DFT results

crystal  case  method  remark  maximum xenon penetration past the outermost surface atom (negative if short of it) [Å]  projectile–Pt distance of closest approach [Å]  max. recoil energy (target Pt atoms) [eV]
clean Pt(111)  one impact of a neutral 6.8 eV Xe atom, incident at 30° from the normal, on a line that passes 1.11 Å from Pt at the top and 1.77 Å from Pt at the top, slab at 0 K  r2SCAN molecular dynamics  one trajectory, not a mean  -1.59  2.18  1.94